Calculated properties

RuIrPd (P3m1), neutral Ir vacancy (site 1 of 2), 54-atom cell by DFT (PBEsol) → density of states within about 0.4 eV of the Fermi level 1.086 states/eV per atom
B2 ruthenium monoaluminide (Pm-3m), tungsten incorporated on the ruthenium sublattice, sublattice concentration 1/32 by SCAN → density of states within about 0.4 eV of the Fermi level 0.679 states/eV per atom
trigonal platinum silver telluride (Pt2AgTe3) (P-3m1), neutral platinum self-interstitial, 36-atom supercell by HSE06 hybrid DFT (remark: doubtful: the average over energy may be far from the value at the Fermi level itself, and can even change the other way) → density of states within about 0.4 eV of the Fermi level 0.213 states/eV per atom
cubic cesium potassium vanadium chloride (Cs2KVCl6) (Fm-3m), chromium incorporated on the vanadium sublattice, sublattice concentration 1/4 by DFT (PBEsol) (remark: doubtful: the average over energy may be far from the value at the Fermi level itself, and can even change the other way) → density of states within about 0.4 eV of the Fermi level 0.312 states/eV per atom
tetragonal lanthanum rhodium gallium germanide (LaRh2GaGe) (I4mm), tin incorporated on the gallium sublattice, sublattice concentration 1/5 by HSE06 hybrid DFT → density of states within about 0.4 eV of the Fermi level 0.364 states/eV per atom
monoclinic Sc2RhGeSi (C2/m) by r2SCAN+SOC → density of states within about 0.4 eV of the Fermi level 0.527 states/eV per atom
monoclinic Sn4S4Se3Te (Cm) by DFT (PBEsol) → density of states within about 0.4 eV of the Fermi level 0.214 states/eV per atom
triclinic Sc3Te2Se2 (P-1), yttrium incorporated on the scandium sublattice (next to 3 Se and 3 Te), sublattice concentration 1/12 by SG4 → density of states within about 0.4 eV of the Fermi level 0.361 states/eV per atom
tetragonal PtNiCu2 intermetallic (I4/mmm) by BEEF-vdW → density of states within about 0.4 eV of the Fermi level 1.339 states/eV per atom
tetragonal CaZn11 intermetallic (I4_1/amd), silver incorporated on the zinc sublattice (site 1 of 3), sublattice concentration 1/22 by DFT (PBEsol) → density of states within about 0.4 eV of the Fermi level 0.205 states/eV per atom
hexagonal tantalum(IV) carbide (P-62m) by HSE06 hybrid DFT → density of states within about 0.4 eV of the Fermi level 0.357 states/eV per atom
trigonal NbW3Se7Te (P3m1), neutral tungsten vacancy (site 2 of 3), 48-atom supercell by GFN1-xTB (tight binding) → density of states within about 0.4 eV of the Fermi level 0.436 states/eV per atom
Nb2ZnAl3 (P63/mmc) by r2SCAN meta-GGA → density of states within about 0.4 eV of the Fermi level 0.363 states/eV per atom
tetragonal ScVAu4 intermetallic (P4/mmm), neutral vanadium vacancy, 24-atom supercell by r2SCAN meta-GGA → density of states within about 0.4 eV of the Fermi level 0.454 states/eV per atom, spin polarisation near the Fermi level 10.81 %, net spin moment of the cell 6.467 μB, largest spin moment on one atom 2.450 μB
hexagonal manganese iron germanide (MnFe6Ge) (P-6m2), neutral oxygen interstitial, 24-atom supercell by r2SCAN+rVV10 → density of states within about 0.4 eV of the Fermi level 0.646 states/eV per atom, spin polarisation near the Fermi level -44.56 %, net spin moment of the cell 59.09 μB, largest spin moment on one atom 3.569 μB
trigonal Nb4WC2N3 (P3m1), silicon incorporated on the carbon sublattice (site 2 of 2), x_Si = 12.5% by HSE06 hybrid DFT → density of states within about 0.4 eV of the Fermi level 0.263 states/eV per atom
orthorhombic La3PSe2 (Immm) by r2SCAN meta-GGA → density of states within about 0.4 eV of the Fermi level 0.456 states/eV per atom
rhombohedral Sc4AgZn2Al intermetallic (R-3m), neutral scandium-on-aluminum antisite defect, 32-atom supercell by r2SCAN meta-GGA → density of states within about 0.4 eV of the Fermi level 0.850 states/eV per atom
tetragonal Ca3Pd4Al4 intermetallic (I-42m), nickel incorporated on the palladium sublattice, sublattice concentration 1/12 by r2SCAN meta-GGA → density of states within about 0.4 eV of the Fermi level 0.462 states/eV per atom
cubic scandium rhodium germanide (Sc4Rh7Ge6) (Im-3m), gallium incorporated on the germanium sublattice, sublattice concentration 1/12 by HSE06 hybrid DFT → density of states within about 0.4 eV of the Fermi level 0.340 states/eV per atom
rhombohedral Mg3Y2Cu intermetallic (R-3m), lutetium incorporated on the yttrium sublattice, sublattice concentration 1/8 by HSE06 hybrid DFT → density of states within about 0.4 eV of the Fermi level 0.666 states/eV per atom
trigonal scandium platinum copper germanide (Sc3Pt3CuGe2) (P31m) by r2SCAN+SOC → density of states within about 0.4 eV of the Fermi level 0.485 states/eV per atom
tetragonal NiCuSn4 intermetallic (P4/mmm), aluminum incorporated on the tin sublattice, sublattice concentration 1/16 by r2SCAN+SOC → density of states within about 0.4 eV of the Fermi level 0.361 states/eV per atom
hexagonal Sc2ZrAl6 intermetallic (P6/mmm), titanium incorporated on the zirconium sublattice, sublattice concentration 1/6 by HSE06 hybrid DFT → density of states within about 0.4 eV of the Fermi level 0.307 states/eV per atom
triclinic Pd12Bi11AsSb4 (P1) by DFT (PBEsol) → density of states within about 0.4 eV of the Fermi level 0.472 states/eV per atom
hexagonal strontium silver silicide (SrAgSi) (P6_3/mmc), arsenic incorporated on the silicon sublattice, sublattice concentration 1/8 by DFT (PBEsol) → density of states within about 0.4 eV of the Fermi level 0.660 states/eV per atom
monoclinic Co5Ga3Sn2 intermetallic (P2_1/m) by BEEF-vdW → density of states within about 0.4 eV of the Fermi level 1.069 states/eV per atom
triclinic Rh3Ga5 intermetallic (P-1), lead incorporated on the gallium sublattice (site 3 of 5), sublattice concentration 1/20 by DFT (PBEsol) → density of states within about 0.4 eV of the Fermi level 0.328 states/eV per atom
monoclinic hafnium tritelluride (P2_1/m), sodium incorporated on the hafnium sublattice, sublattice concentration 1/8 by HSE06 hybrid DFT → density of states within about 0.4 eV of the Fermi level 0.269 states/eV per atom
Ta2AlC MAX phase, tin incorporated on the aluminum sublattice, sublattice concentration 1/8 by DFT (PBEsol) → density of states within about 0.4 eV of the Fermi level 0.330 states/eV per atom
tetragonal calcium iridium silicide (CaIr4Si2) (P4_2/mnm), neutral iridium vacancy, 28-atom supercell by r2SCAN+SOC → density of states within about 0.4 eV of the Fermi level 0.573 states/eV per atom
cubic strontium tungsten oxide (SrW4O12) (Im-3m), neutral tungsten vacancy, 34-atom supercell by DFT (PBEsol) → density of states within about 0.4 eV of the Fermi level 0.357 states/eV per atom